{"compound": "tetragonal (P42/nmc) Hf0.5Zr0.5O2 with Y on 6.25% of the cation sites and Cl on 3.12% of the anion sites", "system": "stress-free, one quasi-random Hf15Zr15Y2O62Cl2 cell", "method": "DFT-LDA", "remark": "the same calculation in r2SCAN+rVV10 missed its lab check; the tetragonal cell is distorted, and is tetragonal only on average", "mean static permittivity (at fixed strain)": 48.3, "lowest principal static permittivity (at fixed strain)": 21.3, "middle principal static permittivity (at fixed strain)": 55.8, "highest principal static permittivity (at fixed strain)": 67.9}